Computed values

G0W0@ωB97X-D3(BJ)//ωB97X-D3(BJ) predicts that gaseous SeHI (name: hydridoiodoselenium) has an ionization energy of occupied level 1, counted from the highest, degenerate levels grouped of 8.9 eV, an ionization energy of occupied level 2, counted from the highest, degenerate levels grouped of 10.1 eV, an ionization energy of occupied level 3, counted from the highest, degenerate levels grouped of 11.2 eV, an ionization energy of occupied level 4, counted from the highest, degenerate levels grouped of 12.2 eV and an ionization energy of occupied level 5, counted from the highest, degenerate levels grouped of 14.2 eV.

r²SCAN+rVV10 gives Mg-doped tetragonal (P42/nmc) ZrO2 with Mg on 6.25% of cation sites and compensating vacancies on 3.12% of O sites (on a (001) polar-phase template at +2% epitaxial strain, in its own energetically favored orientation, one Zr30Mg2O62 quasirandom configuration) (remark: this method missed its lab check; the tetragonal cell is distorted, and is tetragonal only on average) an energy relative to the polar orthorhombic Pca2_1 film of 2.7 meV per formula unit.

r²SCAN with a full core hole predicts that an O atom (of a hydroxyl; neighbours Ga at 1.85 Å (which has 4 O), In at 2.35 Å (6 O), In at 2.49 Å (6 O); H at 1.013 Å; 1.01 Å from the defect) at interstitial H (charge +1; as a hydroxyl; nearest metals Ga at 2.4 Å, In at 2.8 Å, Ga at 2.8 Å, In at 3.0 Å and Ga at 3.1 Å) in indium gallium oxide (amorphous, 1 In per 2 Ga) (1 eV smearing, energy calibration from the experimental ZnO peak position) (remark: not checked against measurements; a learned potential made the glass) has an O K-edge XAS peak cross-section (1st of 5 peaks) of 0.84 Mb, a X-ray absorption cross-section σ at the 2nd of 5 O K-edge peaks of 0.98 Mb, an O K-edge XAS peak height (absolute cross section, 3rd of 5 peaks) of 1.35 Mb, an absolute height of the 4th of 5 oxygen K-edge XAS peaks of 0.53 Mb and an absolute height of the 5th of 5 oxygen K-edge XAS peaks of 0.38 Mb.

harmonic transition-state theory on r²SCAN+rVV10//rev-vdW-DF2 predicts that NO* → N* + O* on Si/Ti-terminated Ti5Si3(0001) (remark: the same calculation in rev-vdW-DF2 missed its lab check on barriers; run without spin, with rev-vdW-DF2's change with spin added; the program warned about an electronic state) has a log10 of the rate constant of the forward reaction in s⁻¹ at 200 °C of 10.8, a log10 of the rate constant of the forward reaction in s⁻¹ at 300 °C of 11.2 and a log10 of the rate constant of the forward reaction in s⁻¹ at 400 °C of 11.4.

binary-encounter-Bethe (BEB) theory on G0W0 levels//ωB97X-D3(BJ) gives gaseous MoF3Cl2 (name: dichlorotrifluoromolybdenum) (remark: not checked against measurements) a peak value of the total electron ionisation cross-section Q_ion of 14.0 Å² and an electron kinetic energy at the ionisation cross-section peak (E_peak) of 90 eV.

LAK on r²SCAN geometries predicts that an In atom (bonded to 6 O; 3.67 Å from the defect) (the lower in coupling of 2 such) at an O vacancy (charge 0; the missing O was bonded to 2 In and 1 Ga; nearest metals In at 1.6 Å, Ga at 1.7 Å, In at 2.6 Å, In at 3.3 Å and In at 3.6 Å) in amorphous In-Ga oxide (In:Ga = 2:1) (remark: such values missed their lab check, which had only other elements; a learned potential made the glass; the sign means little, as η is near 1) has a C_Q(¹¹⁵In) of 211 MHz.

r²SCAN+rVV10 gives layered hexagonal (held flat) GaN with Li on 8.33% of the cation sites and Ta on 8.33% of the cation sites (stress-free, one quasi-random Ga40Li4Ta4N48 cell) a mean qB(Ga) of 1.69 e, a mean qB(Li) of 0.88 e, a mean qB(Ta) of 2.56 e and a mean qB(N) of -1.70 e.

HISS + one-dimensional multiphonon theory with HSE06 coupling gives a pair made of carbon on the oxygen site and a vacancy on the oxygen sublattice (C_O–V_O) in low quartz (SiO2) (spin state with total moment 2 μB for defect charge 0 and 1 μB for defect charge -1) (remark: the spin is unsure; from an extrapolated curve; such values missed their lab check badly, and real capture can be far faster) a direct multiphonon electron capture cross-section at room temperature, charge state 0 of 1.3e-24 cm².

ωB97X-D3(BJ) predicts that the reactant complex (RC) for the ligand-exchange reaction NbH2Cl3 + BH3 → NbH3Cl2 + BH2Cl in the gas phase (singlet spin state) has a Nb–Cl distance (bond broken in the reaction) of 2.28 Å, a Mayer bond order of the reaction's scissile Nb–Cl bond of 1.13, a B–H distance (bond broken in the reaction) of 1.27 Å, a Mayer bond order of the reaction's scissile B–H bond of 0.61, a Nb–H distance (bond formed in the reaction) of 1.96 Å and a Nb–H Mayer BO (bond made in the reaction) of 0.32.

DFT-HSE06 gives silver on the silicon site (Ag_Si) in 3C-SiC [F-43m] (3C polytype, charge -2, spin 1/2, about C3v symmetry, nucleus: Si with 4 C at 1.82 to 1.90 Å, 4.97 Å from the atom with the most spin, mean of 3 alike) a spin-up minus spin-down electron count in the atom's Voronoi cell of 0.013 electrons, a p-projected spin magnetization within the atom's PAW sphere of 0.001 electrons and a d-orbital spin population in the atom's PAW sphere of 0.005 electrons.

DFT-HSE06 predicts that a pair made of manganese on the gallium site and fluorine in an interstitial position (Mn_Ga–F_i) in GaN (charge -1, spin 2, about Cs symmetry, nucleus: Ga with 4 N at 1.89 to 1.96 Å, 3.22 Å from the atom with the most spin, mean of 2 alike) (remark: the isotropic part lacks core polarization) has a ⁶⁹Ga principal hyperfine coupling constant (smallest in magnitude) of 8.12 MHz, an intermediate-magnitude principal value of the ⁶⁹Ga hyperfine tensor of 9.08 MHz and a gallium-69 hyperfine parameter along the principal axis of strongest coupling of 10.6 MHz.

rev-vdW-DF2 predicts that the band of the antisymmetric Si-F stretch of F bonded to Si (the lower in wavenumber of 2 such; one mode per cell) at the reacting site before the step F* + SiF3* → SiF4 (earlier: SiF4 dissociates at its bond to F) on bare Ir(111) (1.0 nm² cell) (remark: such values missed their lab check in r2SCAN+rVV10) has a harmonic normal-mode frequency of 854 cm-1.

r²SCAN with a full core hole predicts that an O atom (neighbours Ga at 1.81 Å (which has 4 O), Ga at 1.84 Å (4 O), Zn at 2.11 Å (4 O); 3.52 Å from the defect) at an O vacancy (charge +2; the missing O was bonded to 2 Ga and 1 Zn; nearest metals Zn at 2.5 Å, Ga at 2.9 Å, Ga at 2.9 Å, Zn at 2.9 Å and Ga at 3.1 Å) in gallium zinc oxide (amorphous, 1 Ga per 1 Zn) (remark: such values missed their lab check; a learned potential made the glass; includes a lasting rearrangement of the glass) has an oxygen K-edge absorption threshold shift ΔE relative to the same atom in the absence of the defect of -0.93 eV and an O K-edge absorption centroid shift relative to the same atom without the defect of -0.29 eV.

DFT (LDA) predicts that rock salt ZnO with S on 2.08% of the anion sites (no external stress, supercell composition Zn48O47S) (remark: the same calculation in r2SCAN+rVV10 missed its lab check) has an energy above the wurtzite phase of 234.7 meV per formula unit.

r²SCAN with semicore states predicts that a Zn atom (bonded to 4 O at 1.91 to 2.11 Å) in gallium zinc oxide (amorphous, 2 Ga per 1 Zn) (quenched, defect-free, sample ID 7) (remark: such values missed their lab check; a learned potential made the glass) has a ⁶⁷Zn quadrupole coupling C_Q (eQV_zz/h) of 35.8 MHz.

TASK on r²SCAN geometries predicts that MgZnO2 (Pmc21) with Ce on 3.12% of the Mg sites (6.6×10²⁰ cm⁻³) (ordered alloy, periodic array of neutral dopants, at the undoped r2SCAN lattice, no spin-orbit coupling) (remark: the same calculation in HSE06 missed its lab check) has a calculated carrier-induced bandgap shift at matched electron density (undoped host, uniform neutralising background) of -0.048 eV, a blue shift of the absorption edge of the undoped host at the same electron concentration in jellium of 0.652 eV, an optical mass m_opt with the donors replaced by host atoms and jellium at the same free-electron count of 0.456 m0 and an unscreened Drude plasma energy with the dopants replaced by jellium at the same free-electron density of 1.41 eV.

TASK gives extra O atom at an interstitial site near the amorphous Al2O3/amorphous InGaZn4O7 interface (6.4 Å inside a-InGaZn4O7 from interface 2, In coordination number 3 (q = 0) and 3 (q = -2)) (remark: one site in one model; includes a wider rearrangement of the stack; the defect moves or rebonds away from this site; not converged with the cell's size; its depth differs with its charge; the same calculation in HSE06 missed its lab check) a U_eff (q = -1) of -0.62 eV.

harmonic transition-state theory on RPBE//rev-vdW-DF2 gives the reaction NiCp(NO)* → Ni(NO)* + (Cp)* on Ni-terminated δ-Ni2Si(100) (axes b < a < c) precovered with 13.4 Si per nm² (simulation cell of 1.05 nm² in the surface plane) (remark: an adsorbed state may be short-lived; the barrier may be too high, as the path starts above the reactants' lowest state; the surface itself rearranges; DFT didn't follow the whole path; may be too fast, as any rise to the separated fragments isn't counted) a log10 of the rate constant of the forward reaction in s⁻¹ at 200 °C of -0.1, a log10 of the rate constant of the forward reaction in s⁻¹ at 300 °C of 2.2 and a log10 of the rate constant of the forward reaction in s⁻¹ at 400 °C of 3.9.

harmonic transition-state theory on RPBE//rev-vdW-DF2 predicts that the reaction Ru(dmpd)2* → Ru(CH3C(CH2)CHC(CH2)CH2)(dmpd)* + H* on Ru(10-15) precovered with 5.9 O per nm² (1.69 nm² cell, dmpd: 2,4-dimethylpentadienyl) (remark: the layer rearranges into a higher form than its reference, and a lower one may exist; the search may have missed a lower arrangement of the layer; may be too fast, as any rise to the separated fragments isn't counted) has a log10 of the probability of reaction per impinging gas molecule at 300 °C, provided the layer does not block it of -18.5.

rev-vdW-DF2 predicts that the band of the antisymmetric deformation of CH3 bonded to C (mixed with the umbrella of CH3 bonded to C; the lower in wavenumber of 2 such; one mode per cell) at the reacting site before the step Et* + H* → C2H6 (earlier: C2H6 dissociates at a bond to H) on adsorbate-free Rh(111) (lateral cell size 1.0 nm²) (remark: not checked against measurements) has an IR intensity per cell from the dynamic dipole normal to the surface of 0.5 km/mol.

DFT-PBEsol predicts that Mg at the Σ5 (310)[001] symmetric tilt grain boundary in bcc W (one solute atom per 0.79 nm²) (remark: the same calculation in r2SCAN missed its lab check) has a segregation energy at the most stable site, relative to a substitutional site in bulk W (negative = favorable segregation) of -0.23 eV.

r²SCAN with half a core hole predicts that an O atom (neighbours Ga at 1.81 Å (which has 4 O), Zn at 2.03 Å (4 O), In at 2.12 Å (6 O)) in amorphous InGaZnO_x (In/Ga/Zn molar ratio 1/4/1) (sample 6, generated by quenching, no defect introduced, smeared by 1 eV, energy axis anchored to the peak position measured for ZnO) (remark: such values missed their lab check; a learned potential made the glass) has an O K-edge absorption onset at a cross section of 0.25 Mb of 531.95 eV, a centre of gravity of the oxygen K-edge X-ray absorption spectrum over 528–548 eV of 538.78 eV, an O K-edge XAS peak position (1st of 3 peaks) of 534.4 eV, an energy of the 2nd of 3 maxima in the oxygen K-edge X-ray absorption spectrum of 537.9 eV and a position of the 3rd of 3 oxygen K-edge X-ray absorption peaks of 541.4 eV.

DFT-r2SCAN gives a pair made of phosphorus on the silicon site and phosphorus on the silicon site (P_Si–P_Si) in zircon (ZrSiO4) (ground-state configuration in each charge state) (remark: the pair may not be bound; not checked against measurements) a V_rel (q = +2, EF = VBM) of -2.7 Å^3, a relaxation volume (charge state +2, electron reservoir at the CBM) of 6.1 Å^3, a change in formation energy per unit tensile biaxial strain in the (001) plane for charge state +2 with the Fermi level at the valence band maximum of -24 meV/%, a strain derivative of the defect formation energy for uniaxial stress along [100] (tensile strain positive), charge state +2, EF at the VBM, minimum over defect orientations of -12 meV/% and a max. dE_f/dε over orientations (uniaxial stress ∥ [100], tensile ε > 0, q = +2, EF = E_VBM) of -10 meV/%.

r²SCAN+rVV10 gives the band of the bend of CH bonded to two C (the 7th highest in wavenumber of 7 such; one mode per cell) at the reacting site after the step Si-H* + CoCp2 → Si-C5H5* + CoH(C5H5) on Si(100)-(2×1) with the dangling bond of each dimer atom saturated by H (lateral cell size 1.2 nm²) (remark: not checked against measurements; the product may have lower forms) an IR intensity per cell from the dynamic dipole normal to the surface of 1.3 km/mol.